| Compound | Case | Method | Remark | Result |
|---|---|---|---|---|
| (101)-oriented α-cristobalite SiO2 with a single-silanol surface concentration of 4.9 × 10¹⁴ cm⁻² | Cl atom (in Cl3HHfLaO2; bonded to Hf; one of 2 alike) of the adsorbed product of the step La-O-H* + HfCl4 → La-O-HfCl3* + HCl (earlier: LaCp3 binds at O-H and loses Cp as CpH, then H2O replaces the grafted group's Cp with OH, releasing CpH (twice)), coverage 0.61 per nm² | PBEsol ΔSCF on r²SCAN+rVV10 geometries | its lab check passed, but had no case like this; the product may have lower forms | core-level Cl 2p3/2 binding energy (from the vacuum level of the adsorbate-free surface, calibrated to one measured line) 204.54 eV |
| hydroxylated monoclinic HfO2(-111), with 2.3 terminal OH and 2.3 bridging OH per nm² | Cl atom (bonded to Si, and to Hf of the surface; Cl-Si 2.26 Å, Cl-surface Hf 2.70 Å) of intact adsorbed SiCl4, coverage 0.76 per nm² | PBEsol ΔSCF on r²SCAN+rVV10 geometries | its lab check passed, but had no case like this; at best metastable, as a reacted form is lower | core-level Cl 2p3/2 binding energy (from the vacuum level of the adsorbate-free surface, calibrated to one measured line) 204.16 eV |
| clean Ir(111) | Cl atom (bonded to Al, and to Ir of the surface) of intact adsorbed AlMe2Cl, coverage 0.98 per nm² | RPBE ΔSCF on r²SCAN+rVV10 geometries | its lab check passed, but had no case like this; partly dissociated, with a bond stretched by over 18% | core-level Cl 2p3/2 binding energy (from the Fermi level, calibrated to one measured line) 198.52 eV |
| bare RuAl(110) surface | Cl atom (in ClGe; bonded to Ge) of reacted GeCl4 (split into ClGe (on Ru) and 3 × Cl (on Al and Ru)), coverage 1.00 per nm² | PBEsol ΔSCF on r²SCAN+rVV10 geometries | its lab check passed, but had no case like this; other products may be lower; a charge-transfer final state, so the main line may lie higher | core-level Cl 2p3/2 binding energy (from the Fermi level, calibrated to one measured line) 198.49 eV |